Calculated properties

Sr3In2F12 (space group P4/mbm) was studied in r2SCAN, where its mean Bader basin volume V<sub>Bader</sub> of Sr equals 16.2 Å3, its mean Bader basin volume V<sub>Bader</sub> of In equals 10.3 Å3 and its mean Bader basin volume V<sub>Bader</sub> of F equals 13.1 Å3.

Within r2SCAN, Al<sub>3</sub>IrSc<sub>2</sub> (space group P6<sub>3</sub>/mmc) is found to have a mean Bader basin volume V<sub>Bader</sub> of Sc of 11.8 Å3, a mean Bader basin volume V<sub>Bader</sub> of Ir of 37.5 Å3 and a mean Bader basin volume V<sub>Bader</sub> of Al of 13.7 Å3.

Hg<sub>2</sub>La<sub>3</sub> (space group I4/mmm) was studied in r2SCAN, where its mean Bader basin volume V<sub>Bader</sub> of La equals 29.0 Å3 and its mean Bader basin volume V<sub>Bader</sub> of Hg equals 35.0 Å3.

Ru<sub>2</sub>Cs<sub>3</sub>Cl<sub>9</sub> (space group P6<sub>3</sub>/mmc) was studied in r2SCAN+rVV10, where its mean Bader basin volume V<sub>Bader</sub> of Cs equals 34.8 Å3, its mean Bader basin volume V<sub>Bader</sub> of Ru equals 12.9 Å3 and its mean Bader basin volume V<sub>Bader</sub> of Cl equals 28.3 Å3.

Within r2SCAN, InEu<sub>2</sub> (space group Pnma) is found to have a mean Bader basin volume V<sub>Bader</sub> of Eu of 26.4 Å3 and a mean Bader basin volume V<sub>Bader</sub> of In of 48.7 Å3.

CrLi<sub>3</sub>H<sub>2</sub>O<sub>2</sub> (space group Cmmm) was studied in r2SCAN, where its mean Bader basin volume V<sub>Bader</sub> of Li equals 3.0 Å3, its mean Bader basin volume V<sub>Bader</sub> of Cr equals 8.4 Å3, its mean Bader basin volume V<sub>Bader</sub> of O equals 13.8 Å3 and its mean Bader basin volume V<sub>Bader</sub> of H equals 9.5 Å3.

V(NH3)3F3 (space group P21/c) was studied in r2SCAN+U+rVV10, where its mean Bader basin volume V<sub>Bader</sub> of V equals 8.2 Å3, its mean Bader basin volume V<sub>Bader</sub> of N equals 16.2 Å3, its mean Bader basin volume V<sub>Bader</sub> of H equals 3.1 Å3 and its mean Bader basin volume V<sub>Bader</sub> of F equals 15.5 Å3.

AlAg<sub>2</sub>Mg<sub>6</sub> (space group Immm) was studied in r2SCAN, where its mean Bader basin volume V<sub>Bader</sub> of Mg equals 9.1 Å3, its mean Bader basin volume V<sub>Bader</sub> of Ag equals 41.9 Å3 and its mean Bader basin volume V<sub>Bader</sub> of Al equals 47.8 Å3.

Within r2SCAN+U+rVV10, triclinic C₁₂H₁₆I₃KMnO₁₅ (space group No. 1) is found to have a mean Bader basin volume V<sub>Bader</sub> of K of 19.7 Å3, a mean Bader basin volume V<sub>Bader</sub> of Mn of 10.0 Å3, a mean Bader basin volume V<sub>Bader</sub> of H of 4.1 Å3, a mean Bader basin volume V<sub>Bader</sub> of C of 5.9 Å3, a mean Bader basin volume V<sub>Bader</sub> of O of 15.5 Å3 and a mean Bader basin volume V<sub>Bader</sub> of I of 49.3 Å3.

Within r2SCAN, Pd6Cu2Si (space group P42/mnm) is found to have a mean Bader basin volume V<sub>Bader</sub> of Pd of 15.6 Å3, a mean Bader basin volume V<sub>Bader</sub> of Cu of 10.7 Å3 and a mean Bader basin volume V<sub>Bader</sub> of Si of 9.6 Å3.

Within r2SCAN, Co<sub>4</sub>MnTi<sub>3</sub> (space group R-3m) is found to have a mean Bader basin volume V<sub>Bader</sub> of Ti of 9.6 Å3, a mean Bader basin volume V<sub>Bader</sub> of Mn of 12.1 Å3 and a mean Bader basin volume V<sub>Bader</sub> of Co of 15.6 Å3.

Ga<sub>2</sub>EuSe<sub>4</sub> (space group Cccm) was studied in r2SCAN+rVV10, where its mean Bader basin volume V<sub>Bader</sub> of Eu equals 21.5 Å3, its mean Bader basin volume V<sub>Bader</sub> of Ga equals 13.6 Å3 and its mean Bader basin volume V<sub>Bader</sub> of Se equals 32.6 Å3.

Ca3ZrTa3N8 (space group R-3m) was studied in r2SCAN, where its mean Bader basin volume V<sub>Bader</sub> of Ca equals 11.8 Å3, its mean Bader basin volume V<sub>Bader</sub> of Zr equals 10.2 Å3, its mean Bader basin volume V<sub>Bader</sub> of Ta equals 10.3 Å3 and its mean Bader basin volume V<sub>Bader</sub> of N equals 14.7 Å3.

CuSr<sub>2</sub> (space group C2/m) was studied in r2SCAN, where its mean Bader basin volume V<sub>Bader</sub> of Sr equals 34.8 Å3 and its mean Bader basin volume V<sub>Bader</sub> of Cu equals 43.5 Å3.

Within r2SCAN, GaRh<sub>5</sub>Ta<sub>4</sub> (space group Pmmm) is found to have a mean Bader basin volume V<sub>Bader</sub> of Ta of 13.6 Å3, a mean Bader basin volume V<sub>Bader</sub> of Rh of 17.2 Å3 and a mean Bader basin volume V<sub>Bader</sub> of Ga of 12.6 Å3.

Ga<sub>4</sub>Rh<sub>5</sub>Ni (space group P4/mmm) was studied in r2SCAN, where its mean Bader basin volume V<sub>Bader</sub> of Ni equals 10.4 Å3, its mean Bader basin volume V<sub>Bader</sub> of Rh equals 16.0 Å3 and its mean Bader basin volume V<sub>Bader</sub> of Ga equals 10.7 Å3.

Within r2SCAN, PtAsSe (space group P213) is found to have a mean Bader basin volume V<sub>Bader</sub> of Pt of 19.6 Å3, a mean Bader basin volume V<sub>Bader</sub> of As of 17.5 Å3 and a mean Bader basin volume V<sub>Bader</sub> of Se of 20.8 Å3.

Zr<sub>3</sub>Hf<sub>2</sub>MgN<sub>6</sub> (space group C2/m) was studied in r2SCAN, where its mean Bader basin volume V<sub>Bader</sub> of Mg equals 4.6 Å3, its mean Bader basin volume V<sub>Bader</sub> of Hf equals 10.9 Å3, its mean Bader basin volume V<sub>Bader</sub> of Zr equals 11.4 Å3 and its mean Bader basin volume V<sub>Bader</sub> of N equals 13.2 Å3.

Within r2SCAN, rhombohedral perovskite CuLaO<sub>3</sub> is found to have a mean Bader basin volume V<sub>Bader</sub> of La of 17.1 Å3, a mean Bader basin volume V<sub>Bader</sub> of Cu of 7.1 Å3 and a mean Bader basin volume V<sub>Bader</sub> of O of 11.1 Å3.

RuNiP<sub>4</sub> (space group P2/m) was studied in r2SCAN, where its mean Bader basin volume V<sub>Bader</sub> of Ni equals 10.3 Å3, its mean Bader basin volume V<sub>Bader</sub> of Ru equals 14.3 Å3 and its mean Bader basin volume V<sub>Bader</sub> of P equals 15.3 Å3.

MnMo<sub>3</sub>B<sub>4</sub> (space group Pmm2) was studied in r2SCAN, where its mean Bader basin volume V<sub>Bader</sub> of Mo equals 12.5 Å3, its mean Bader basin volume V<sub>Bader</sub> of Mn equals 9.3 Å3 and its mean Bader basin volume V<sub>Bader</sub> of B equals 8.1 Å3.

MoSb (space group P4/nmm) was studied in r2SCAN+rVV10, where its mean Bader basin volume V<sub>Bader</sub> of Mo equals 16.1 Å3 and its mean Bader basin volume V<sub>Bader</sub> of Sb equals 25.9 Å3.

Within r2SCAN, CaY6S8 (space group Fm-3m) is found to have a mean Bader basin volume V<sub>Bader</sub> of Ca of 12.3 Å3, a mean Bader basin volume V<sub>Bader</sub> of Y of 15.1 Å3 and a mean Bader basin volume V<sub>Bader</sub> of S of 29.2 Å3.

Within r2SCAN, GaPd<sub>5</sub>Mn<sub>2</sub> (space group Pbam) is found to have a mean Bader basin volume V<sub>Bader</sub> of Mn of 10.8 Å3, a mean Bader basin volume V<sub>Bader</sub> of Pd of 16.8 Å3 and a mean Bader basin volume V<sub>Bader</sub> of Ga of 11.9 Å3.